1. C at an interstitial site near the interface between (1-100)-oriented 4H-SiC and its SiO2 overlayer, d = 1.1 Å into a-SiO2 (interface 1), coordination 1 C + 1 O for charge +2 and 1 O for charge -2: hybrid DFT (HSE06) (remark: one site in one model; its rebonding leaves an atom further out short of a bond; this method missed its lab check) isotropic C-13 hyperfine coupling of the atom with the most spin (charge state -1) 349.3 MHz
2. V_Si near the Al2O3/4H-SiC(0001) interface, z = 5.9 Å on the 4H-SiC side of interface 1 (Si-face (0001) 4H-SiC against Al2O3), bonded to 4 C atoms: hybrid DFT (HSE06) (remark: one site in one model; the defect moves or rebonds away from this site; this method missed its lab check) isotropic C-13 hyperfine coupling of the atom with the most spin (charge state 0) 63.4 MHz
3. interstitial C near the interface of amorphous HfO2 on amorphous In3GaZn2O8, 0.9 Å into the amorphous In3GaZn2O8 from interface 2, bonded to 3 O at charge +4, bonded to 1 In + 2 O at charge +2: hybrid DFT (HSE06) (remark: one site in one model; this method missed its lab check) isotropic C-13 hyperfine coupling of the atom with the most spin (charge state +3) 310.5 MHz